Calculated properties

We ran r2SCAN with HSE06 band edges on N on O's site in YMo2SbO9 (C2/c) (site 8f at 0.19 0.41 0.92, in the growth that favours it most) and found that its E$_{form}$ at the VBM (q = +1) is 2.46 eV, its E$_{form}$ at the VBM (q = 0) is 3.17 eV and its E$_{form}$ at the VBM (q = -1) is 4.86 eV.